We ran r2SCAN meta-GGA on the Cu-Cu pair (Cu on Ru's site) in Ru in P63/mmc (96-site supercell) and found that its Cu–Cu separation in the most stable configuration found is 2.63 Å.